Computed values

Formula  Case  Functional  Remark  Adsorption energy, defined as E(adsorbate/surface) − E(surface) − E(free adsorbate) [eV]
pyridine adsorbed on α-cristobalite SiO2(101) with 2.4 OSiMe3 and 2.4 OH per nm²  non-dissociative adsorption, θ = 0.61 nm⁻²  r2SCAN+rVV10  not checked against measurements; one of several forms of this termination  -0.79